amorphous tantalum hafnium lutetium yttrium oxide (Hf/(Ta+Hf+Lu+Y) = 0.28, Lu/(Ta+Hf+Lu+Y) = 0.28, Y/(Ta+Hf+Lu+Y) = 0.12); r2SCAN with HSE06's shift (remark: a learned potential made the glass); calculated optical band gap E$_{g}$ from the Tauc plot: 5.00 eV; n (λ = 633 nm): 2.052